When HfCl4 adsorbed on a full inhibitor layer of ethanol (bound by EtOH + OH* → C2H5O* + H2O; 4.7 per nm²), less one molecule per cell, on a-Ta2O5 slab with 4.7 surface OH per nm² (simulation cell cross-section 1.27 nm²) is calculated with r2SCAN+rVV10 (remark: one patch of a glass that a learned potential made; the slab has a lower form), the minimum Hf(molecule)–O(inhibitor) distance is 2.31 angstrom, the shortest distance from the molecule's Hf to the surface's O is 2.47 angstrom, the h(Hf) of the precursor above the uppermost heavy atom of the unperturbed layer is -0.3 angstrom and the net molecular charge in the adsorbed state (Bader partitioning) is -0.08 e.
When tetrakis(dimethylamido)hafnium adsorbed on a full inhibitor layer of methanesulfonic acid (bound by MeSO3H + OH* → CH3SO3* + H2O; 3.4 per nm²), less one molecule per cell, on a-SiO2 slab with 4.1 surface OH per nm² (simulation cell cross-section 1.45 nm²) is calculated with r2SCAN+rVV10 (remark: one patch of a glass that a learned potential made; the slab has a lower form), the minimum Hf(molecule)–O(inhibitor) distance is 2.54 angstrom, the h(Hf) of the precursor above the uppermost heavy atom of the unperturbed layer is 0.9 angstrom and the net molecular charge in the adsorbed state (Bader partitioning) is 0.04 e.
When HfCl4 adsorbed on a full inhibitor layer of trimethoxy(propyl)silane (bound by Si(nPr)(OMe)3 → SiC5H13O2* + CH2O* + ½ H2; 2.0 per nm²) on W (110), bare (simulation cell cross-section 1.48 nm²) is calculated with r2SCAN+rVV10, the minimum Hf(molecule)–O(inhibitor) distance is 2.17 angstrom, the h(Hf) of the precursor above the uppermost heavy atom of the unperturbed layer is -2.0 angstrom and the net molecular charge in the adsorbed state (Bader partitioning) is -0.15 e.